* a-InGaZnO4 at a low density of 5.24 g/cm³, O atom (bonded to 2 In and 2 Zn; 3.54 Å from the defect) at an O vacancy (charge 0; the missing O was bonded to 2 In and 1 Zn; nearest metals In at 1.6 Å, In at 1.7 Å, Zn at 2.2 Å, Ga at 3.2 Å and Zn at 3.3 Å): HSE06 on r²SCAN geometries (remark: such values missed their lab check; a learned potential made the glass) ¹⁷O QCC (C_Q) -1.98 MHz
* Ga-Zn-O in the amorphous phase (Ga:Zn at. ratio 1:5), O atom (bonded to 4 Zn at 1.93 to 2.02 Å) (the higher in coupling of 2 such), undefected host, quenched structure no. 2: HSE06 on r²SCAN geometries (remark: such values missed their lab check; a learned potential made the glass) ¹⁷O QCC (C_Q) 1.85 MHz